First-principles data

| Compound | Symmetry | Case | Method | Remark | Result |
|---|---|---|---|---|---|
| C4H10N4O2 | P-1, triclinic | external pressure of 2 GPa | r2SCAN+D3(BJ) | doubtful: the cell may not be fully relaxed | directional harmonic mean hole mass ⟨1/mh*⟩⁻¹ 7.149 m_e |
| Na6AsPS8 | Pm | -2% uniaxial strain along [001] | DFT-r2SCAN | doubtful | directional harmonic mean hole mass ⟨1/mh*⟩⁻¹ 2.626 m_e |
| MoSeTe3W | P-6m2, hexagonal | - | TASK | doubtful: the gap is so narrow that the bands may be inverted | directional harmonic mean hole mass ⟨1/mh*⟩⁻¹ 0.664 m_e |
| As2BGa2P | Imm2, orthorhombic | - | rSCAN | - | directional harmonic mean hole mass ⟨1/mh*⟩⁻¹ 0.188 m_e |
| Nb2O5 | P-1, triclinic | external pressure of 8 GPa | AK13 | - | directional harmonic mean hole mass ⟨1/mh*⟩⁻¹ 1.279 m_e |
| SrZrF6 | Fm-3m | - | DFT-r2SCAN | doubtful | directional harmonic mean hole mass ⟨1/mh*⟩⁻¹ 6.125 m_e |
| C14H8N2 | P2_1, monoclinic | external pressure of 3 GPa | r2SCAN+D3(BJ) | doubtful: two programs disagree under rVV10 | directional harmonic mean hole mass ⟨1/mh*⟩⁻¹ 1.795 m_e |
| Pb2SrTe3 | P-3m1, trigonal | - | rVV10+SOC | - | directional harmonic mean hole mass ⟨1/mh*⟩⁻¹ 0.114 m_e; arithmetic mean of the Voigt and Reuss shear moduli 20.91 GPa; isotropic Young's modulus in the Voigt–Reuss–Hill (VRH) scheme 52.90 GPa; C11 63.56 GPa; C12 18.57 GPa |